Computed values

Crystal, Symmetry, Functional, Formation energy [eV per atom]
CoNi2Cu3Zn3Al3, No. 35, PBEsol, -0.30
Ga4In2As5Sb, P3m1, PET-MAD-S 1.6 (machine-learned potential), -0.33
Si3As4, Fd-3m, PBEsol+D3(BJ), 0.11
InAlPAs, No. 25, r2SCAN, -0.52
Rh3Co, No. 221, PBEsol, 0.06
AcAg2BSe4, I222, vdW-DF2, -0.72
Ti3Ru3IrRh2Al3, No. 44, r2SCAN, -1.07
HfNb3CN3, No. 38, SevenNet-l3i5 (machine-learned potential), -1.09
MgAl3O, No. 221, r2SCAN+rVV10, -0.25
SrNiSn2Si, No. 107, r2SCAN+rVV10, -0.44
BaCu2Si2N, No. 139, r2SCAN+rVV10, -0.58
ZrSn6, No. 225, PBEsol, -0.12